the MoV8(1 0 0) surface (space group I4/mmm) (4.5 Å thick film) was studied in HISS, where its calculated band gap equals 0.00 eV.
Within HISS+SOC, IrO4Sc (space group P2_1/c) (remark: doubtful) is found to have a calculated band gap of 1.35 eV.
the O3-sodium cobalt oxide(11-20) surface (5.8 Å thick film) was studied in hybrid DFT (HSE06), where its calculated band gap equals 3.03 eV.
Within hybrid DFT (HSE06), Zn2SeTe (space group P3m1) is found to have a calculated band gap of 1.48 eV. In experiments on ZnSe0.5Te0.5 (alloy, F-43m), the band gap is 2.3 eV.
Within r2SCAN+SOC, Al4C6HfZr2 (space group R-3m) is found to have a calculated band gap of 0.00 eV.
Within GAM, the AuCl2K(1 0 0) surface (space group C2/m) (8.1 Å thick film) is found to have a calculated band gap of 3.62 eV.
Within hybrid DFT (HSE06), the Nb8TaTi2(0 0 1) surface (space group C2/m) (12.3 Å thick film) is found to have a calculated band gap of 0.00 eV.
Within hybrid DFT (HSE06), the Hg3Se2Te3Zn2(0 1 0) surface (space group Cm) (4.3 Å thick film) is found to have a calculated band gap of 2.40 eV.
Within DFT (PBEsol), the Ge2Si3Sn(0 1 0) surface (space group Cm) (6.0 Å thick hydrogen-passivated film) is found to have a calculated band gap of 1.28 eV.
the AuPt4Sn(0 0 1) surface (space group P2_1/m) (13.8 Å thick film) was studied in hybrid DFT (HSE06), where its calculated band gap equals 0.00 eV.
Within DFT (PBEsol), Mo2V5 (space group C2/m) is found to have a calculated band gap of 0.00 eV.
Within hybrid DFT (HSE06), the (10-10) surface of WNi3 (space group P63/mmc) (8.7 Å film) is found to have a calculated band gap of 0.00 eV.